Computed values

r2SCAN meta-GGA gives In<sub>2</sub>Al<sub>3</sub>N<sub>3</sub>P<sub>2</sub> (space group R3m, No. 160) a calculated density of 4.308 g/cc, an average nearest-neighbour interatomic distance of 2.069 Å, a unit-cell edge length a of 3.518 Å, a c lattice constant of 44.72 Å and a mean first-shell distance ⟨R⟩ for the In site of 2.160 Å.
DFT (PBEsol) gives In<sub>3</sub>SbS<sub>3</sub> (space group Cm, No. 8) (remark: without LO-TO splitting) a highest phonon wavenumber at q = 0 (without LO–TO splitting) of 334 cm^-1.
DFT (PBEsol) gives Nb2VMn3 (space group P4/mmm) an elastic stiffness constant C<sub>33</sub> of 467.3 GPa, an elastic stiffness constant C<sub>44</sub> of 69.33 GPa, a Voigt-Reuss-Hill Poisson ratio ν<sub>VRH</sub> of 0.320, an aggregate compressional wave velocity V<sub>P</sub> of 6.669 km/s, an aggregate shear-wave velocity V<sub>S</sub> of 3.429 km/s and a θ<sub>D</sub>^el of 485.2 K.
vdW-DF-cx predicts that W<sub>2</sub>C<sub>3</sub> (space group P6<sub>3</sub>/mmc, No. 194) (at the lattice parameters of W<sub>2</sub>N<sub>3</sub>) has a DOS near E<sub>F</sub> (about ±0.2 eV) of 0.173 states/eV per atom.
r2SCAN meta-GGA gives ordered Cs<sub>0.5</sub>Rb<sub>0.5</sub>Te (space group Pmc2<sub>1</sub>, No. 26) (biaxial ε<sub>∥</sub> = +2%, (001) plane) a wavenumber of the lowest-lying optical phonon at the Brillouin zone centre (negative if imaginary) of 25.57 cm^-1.
r2SCAN meta-GGA predicts that Hf<sub>2</sub>N<sub>2</sub>Se (space group P6<sub>3</sub>/mmc, No. 194) (at the lattice parameters of Hf<sub>2</sub>N<sub>2</sub>S) has a calculated band gap of 0.93 eV.
HSE06+D3(BJ) predicts that Sn<sub>3</sub>Se<sub>4</sub>Te<sub>2</sub> (space group P-3m1, No. 164) (ε_[11-20] = +1.6%, uniaxial) has a V/N of 26.4 Å³ per atom.
HISS predicts that Ga<sub>3</sub>Al<sub>2</sub>BP<sub>6</sub> (space group P3m1, No. 156) has a calculated E<sub>g</sub>^dir of 1.991 eV and a hole effective mass (harmonic mean over directions) of 0.318 m_e.